We ran PBEsol on HSE06 geometries on the (Mn(Ga) + Sc(Ga)) complex in hexagonal gallium nitride (charge -1, spin 5/2, about Cs symmetry, nucleus: Ga with 4 N at 1.91 to 1.96 Å, 3.21 Å from the atom with the most spin, mean of 4 alike) (remark: the isotropic part lacks core polarization) and found that its ⁶⁹Ga isotropic hyperfine coupling is 13.5 MHz and its b(⁶⁹Ga) (axial hf term, A∥ = a + 2b) is 0.63 MHz.

We ran DD-PBE0 on HSE06 geometries on the (Mg(Ga) + Si(Ga)) complex in β-gallium oxide (charge +1, spin 1/2, on the Ga site with 4 O at a mean 1.84 Å and the Ga site with 6 O at a mean 2.00 Å, about C1 symmetry, nucleus: Ga with 4 O at 1.81 to 1.92 Å, 1.92 Å from the atom with the most spin) (remark: the isotropic part lacks core polarization) and found that its ⁶⁹Ga isotropic hyperfine coupling is -75.8 MHz and its b(⁶⁹Ga) (axial hf term, A∥ = a + 2b) is 2.05 MHz.